DFT results

| compound | symmetry | system | theory | remark | a_iso(⁹¹Zr) [MHz] |
|---|---|---|---|---|---|
| monoclinic zirconium(IV) oxide | - | C_{O}–Nb_{Zr} complex, charge -2, spin 1/2, on the O site with 4 Zr at a mean 2.21 Å, about C1 symmetry, nucleus: Zr with 6 O at 2.08 to 2.30 Å and 1 C at 2.15 Å, 3.3 Å from the atom with the most spin | r2SCAN on HSE06 geometries | hardly checked against measurements for such a metal; the isotropic part is numerically unsure by about 3 MHz; the isotropic part lacks core polarization; in a test radical the isotropic part was over 25% off the all-electron value | 5.47 |
| HfZrO4 | Pc | La on Hf's site next to Si on Hf's site, polar orthorhombic phase, Hf and Zr in alternate (001) planes, charge 0, spin 1/2, about C1 symmetry, nucleus: Zr with 7 O at 2.06 to 2.33 Å, 2.17 Å from the atom with the most spin | PBEsol on HSE06 geometries | a lower, rearranged state exists; the isotropic part is numerically unsure by about 3 MHz; the isotropic part lacks core polarization | 0.55 |